Computed values

| compound | space group | case | functional | ¹⁷O quadrupole coupling constant [MHz] | net unpaired spin inside the atomic Voronoi polyhedron [electrons] |
|---|---|---|---|---|---|
| MgO | Fm-3m | Ag on Mg's site, charge +2, spin 1/2, about D4h symmetry, nucleus: O with 1 Ag at 2.02 Å and 5 Mg at 2.15 to 2.27 Å, 2.02 Å from the atom with the most spin, mean of 4 alike | r2SCAN on HSE06 geometries | -8.28 | 0.035 |